Calculations on the Hf-Ni-Ir-Sn compound HfNiIrSn (#216) with r2SCAN yield an energy of formation of -0.55 eV per atom.

Calculations on melilite-type Ba$_{2}$CdGe$_{2}$O$_{7}$ with r2SCAN yield an energy above hull of 0.0 meV/atom, a cohesive energy of 5.04 eV/atom and a density of 5.15 g/cm³.